compound	space group	method	remark	CBM effective mass [mₑ]
SnAg₂MgS₄	I4̄2m, tetragonal	vdW-DF2	doubtful: the gap is so narrow that the bands may be inverted	0.09
GaAlIn₃Sb₅	Cm, monoclinic	r2SCAN	-	0.03